## Fe₆PbSi (P4/mmm)
r²SCAN results
remark: doubtful: it relaxed to a cell whose proportions differ from the given one's by over 8%
E_f: 0.12 eV per atom

## MgCu₂SnTe₃Se (Cm)
WC results
remark: doubtful: it includes the strain energy of another functional's geometry
E_f: -0.30 eV per atom

## LaMo₂Si₂C (P4/mmm), uniaxial [110] strain of +1.6%
r²SCAN results
lowest q = 0 optical phonon frequency ν_opt (minus sign if imaginary): 118.0 cm^-1

## CsRbTe (F4̄3m)
r²SCAN results
hole conductivity effective mass (directional harmonic mean): 2.245 mₑ

## Ga2AlSbAs2 (C222)
AM05 results
E_f: 0.01 eV per atom

## TlCdInBr₆ (P312)
DFT-LDA results
remark: doubtful: it relaxed to a cell whose proportions differ from the given one's by over 8%
electron effective mass: 0.71 mₑ

## BaB₂PbO₆ (R3̄), biaxially strained by +2% in the (101̄0) plane
DD-r²SCANH results
theoretical smallest valence-to-conduction band gap at the same k-point: 5.277 eV

## Co₅Ge (P2/m)
r²SCAN results
cell parameter a: 3.594 Å
unit-cell parameter b: 3.607 Å
cell length c: 5.534 Å
theoretical density: 8.986 g/cm³
average nearest-neighbor distance ⟨d_NN⟩: 2.470 Å
mean Ge–neighbor distance (12 nearest neighbors): 2.543 Å

## Cu3AsSe4 (I-42m), +0.8% uniaxial strain along [001]
OFR2 results
DOS within ~0.2 eV of E_F: 0.331 states/eV per atom
energy relative to the unstrained structure: 0.096 meV per atom
applied uniaxial stress (σ > 0 for tension): 0.362 GPa

## SnZrSiGeO₇ (P1)
HSE03 results
Debye temperature (elastic): 487.4 K

## TaZn₇ (Fm3̄m)
PET-OMat-S (machine-learned potential) results
bulk modulus: 91 GPa

## Cu₂CrAlO₄ (C2/m)
mBEEF results
total magnetic moment per atom: 0.00 μ_B/atom

## SrCaMgN₆C₆O₆ (R3)
HSE results
hole conductivity effective mass (directional harmonic mean): 2.604 mₑ
modulus of rigidity (Hill average): 36.58 GPa
VRH Young's modulus: 93.42 GPa
maximum phonon frequency at Γ (simulation cell): 1612 cm^-1
ΔE_mix vs. R3̄ Ca₂MgN₆C₆O₆ and R3̄ Sr₂MgN₆C₆O₆: 2.119 meV per atom
Poisson's ratio (Voigt–Reuss–Hill average): 0.277

## Be₂GeTiP₄ (I4̄)
MACE-MPA-0 (machine-learned potential) results
average volume per atom: 18.6 Å^3/atom

## CAsO3 (R-3m)
HSE06+D3 results
lowest q = 0 optical phonon frequency ν_opt (minus sign if imaginary): -304.4 cm^-1

## NiRh₂ (I4/mmm)
GGA-PBEsol results
average volume per atom: 12.5 Å^3/atom

## Al₄NP₂As (R3m)
GFN1-xTB (tight binding) results
bulk modulus: 73 GPa

## half-Heusler TiPtGe (F-43m), at 10 GPa
r²SCAN results
average volume per atom: 16.7 Å^3/atom

## MgTaCu₄ (F4̄3m)
SevenNet-l3i5 (machine-learned potential) results
longitudinal sound velocity v_l (polycrystalline): 4.676 km/s
shear sound speed (polycrystalline): 2.358 km/s
Debye temperature (elastic): 328.0 K

## YCuOSe (P4/nmm), external pressure of 10 GPa
DD-PBE0 results
theoretical smallest valence-to-conduction band gap at the same k-point: 2.749 eV
experiment: YCuOSe (P4/nmm) at ambient pressure: optical gap 2.58 eV (polycrystal, bulk sample)

## LaAuZn₂ (R3m)
HSE results
DOS within ~0.2 eV of E_F: 0.773 states/eV per atom
mean Fermi velocity ⟨v_F⟩: 4.418 10⁵ m/s

## Zr₂PdN (R3̄m)
PET-OMat-S (machine-learned potential) results
bulk modulus: 153 GPa

## Au2ZnSiS4 (Pmn21), -2.4% biaxial strain in the (001) plane
HSE results
lowest q = 0 optical phonon frequency ν_opt (minus sign if imaginary): -34.96 cm^-1

## MgYIr2Ga2 (P-3m1)
r²SCAN results
ρ_0λ along c: 68.99 10⁻¹⁶ Ω m²